Calculations on Mo/1H-MoSe$_{2}$ free-standing monolayer with a four-Se vacancy cluster made of two adjacent empty columns (one Mo atom) with r2SCAN+rVV10 (remark: this method missed its lab check) yield a binding strength at the deepest site, measured from the isolated atom (positive if bound) of 4.83 eV, a penetration transition-state energy vs. free atom of -3.91 eV, a most favourable site energy per Mo atom relative to bulk Mo of 1.16 eV, an E$_{TS}$ for penetration vs. bulk Mo of 2.08 eV, a relative energy of the deepest site (zero: adatom on pristine sheet) of -3.86 eV and an energy at the through-sheet saddle point with respect to an adatom on the defect-free sheet of -2.94 eV.

Calculations on one Ag atom on suspended single-layer 1H-WSe$_{2}$ with a pair of neighbouring V_Se in the upper face with rev-vdW-DF2 on r2SCAN+rVV10 geometries (remark: the same calculation in r2SCAN+rVV10 missed its lab check) yield a binding strength at the deepest site, measured from the isolated atom (positive if bound) of 2.15 eV, a penetration transition-state energy vs. free atom of 2.11 eV, a relative energy of the deepest site (zero: adatom on pristine sheet) of -1.57 eV and an energy at the through-sheet saddle point with respect to an adatom on the defect-free sheet of 2.70 eV.

With RPBE on r2SCAN+rVV10 geometries, we obtain for Ga adatom on free-standing graphene with a H-passivated six-atom pore (one ring missing), one H on each of the 6 rim atoms (remark: the same calculation in r2SCAN+rVV10 missed its lab check) a binding strength at the deepest site, measured from the isolated atom (positive if bound) of 0.67 eV, a penetration transition-state energy vs. free atom of 1.10 eV, a relative energy of the deepest site (zero: adatom on pristine sheet) of -0.19 eV and an energy at the through-sheet saddle point with respect to an adatom on the defect-free sheet of 1.58 eV.

Calculations on a pair of substitutional F and P atoms on the Cu sublattice of Cu (Fm$\bar{3}$m, cubic) (supercell of 108 sites, pair distance 3.22 Å, ideal sites 3.57 Å apart, 4 shared host neighbours) with RPBE on rescaled r2SCAN geometries (remark: the same calculation in r2SCAN missed its lab check on indium's pairs in Cu and Ag) yield a binding energy E$_{b}$ (positive values indicate an attractive interaction) of 0.153 eV.

With HSE06+rVV10 on r2SCAN+rVV10 geometries, we obtain for single Cd atom on freestanding pristine monolayer WS$_{2}$ in the 1H phase (remark: the same calculation in r2SCAN+rVV10 missed its lab check) a binding strength at the deepest site, measured from the isolated atom (positive if bound) of 0.22 eV and a penetration transition-state energy vs. free atom of 8.19 eV.

With RPBE on r2SCAN+rVV10 geometries, we obtain for one Sn adatom on freestanding monolayer h-BN with a ring vacancy of six atoms (remark: the same calculation in r2SCAN+rVV10 missed its lab check) a binding strength at the deepest site, measured from the isolated atom (positive if bound) of 4.98 eV, a penetration transition-state energy vs. free atom of -4.92 eV, a relative energy of the deepest site (zero: adatom on pristine sheet) of -4.94 eV and an energy at the through-sheet saddle point with respect to an adatom on the defect-free sheet of -4.88 eV.

Calculations on Ti adatom on freestanding h-BN (monolayer) with a four-atom pore, made by removing one N and its three neighbours, with each of the 6 rim atoms capped by a single H with RPBE on r2SCAN+rVV10 geometries (remark: the same calculation in r2SCAN+rVV10 missed its lab check) yield a binding strength at the deepest site, measured from the isolated atom (positive if bound) of 0.46 eV, a penetration transition-state energy vs. free atom of 0.60 eV, a relative energy of the deepest site (zero: adatom on pristine sheet) of -0.09 eV and an energy at the through-sheet saddle point with respect to an adatom on the defect-free sheet of 0.97 eV.

With RPBE on r2SCAN+rVV10 geometries, we obtain for single Bi atom on freestanding pristine monolayer MoS$_{2}$ in the 1H phase (remark: the same calculation in r2SCAN+rVV10 missed its lab check) a binding strength at the deepest site, measured from the isolated atom (positive if bound) of -0.05 eV and a penetration transition-state energy vs. free atom of 7.92 eV.